Calculated properties

When hexagonal Nb6 Sn6 Sr1 [P6/mmm, #191] is calculated with r²SCAN, the bulk modulus is 115 GPa.

We ran r²SCAN on Sc3Ag4Sn4 [Immm] and found that its electrons per atom (filled shells, Sc 3d) is 1.8, its band centre from the Fermi level (filled shells, Sc 3d) is -1.66 eV, its electrons per atom (filled shells, Ag 4d) is 9.8, its band centre from the Fermi level (filled shells, Ag 4d) is -5.58 eV, its electrons per atom (filled shells, Sn 5s) is 1.5 and its band centre from the Fermi level (filled shells, Sn 5s) is -7.99 eV.

We ran r2SCAN+U+rVV10 on trigonal Cl7 Mo3 S1 [P3m1, #156] and found that its electrons per atom (filled shells, Mo 4d) is 4.6, its band centre from the valence band top (filled shells, Mo 4d) is -3.03 eV, its electrons per atom (filled shells, S 3p) is 4.5, its band centre from the valence band top (filled shells, S 3p) is -2.14 eV, its electrons per atom (filled shells, Cl 3p) is 5.4 and its band centre from the valence band top (filled shells, Cl 3p) is -3.20 eV.

When monoclinic Ge1 Hf2 Pt2 Sn1 [Pm, #6] is calculated with r²SCAN, the nearest neighbours (Hf–Pt) is 2.64 Å, the nearest neighbours (Pt–Ge) is 2.65 Å and the nearest neighbours (Pt–Sn) is 2.71 Å.